compound	system	method	remark	mean energy of the lowest Ta d level in the conduction band (above the valence band edge) [eV]	bottom of the lowest Ta d level in the conduction band (above the valence band edge) [eV]	top of the lowest Ta d level in the conduction band (above the valence band edge) [eV]	filling of the lowest Ta d level in the conduction band [%]	share on Ta of the lowest Ta d level in the conduction band [%]
tetragonal SnO2 (P42/mnm) doped with 5.7×10²⁰ cm⁻³ Ta (2.08% of the Sn sites)	regularly spaced neutral dopants, constrained to the pristine r2SCAN cell, no SO coupling	LAK on r2SCAN geometries	not checked against measurements	3.50	3.46	3.59	0.0	60
SnO2 (P42/mnm) with Ta on 4.17% of the Sn sites (1.1×10²¹ cm⁻³)	periodic array of neutral dopants, at the undoped r2SCAN lattice, no spin-orbit coupling	TASK on r2SCAN geometries	not checked against measurements	4.14	4.08	4.31	0.0	60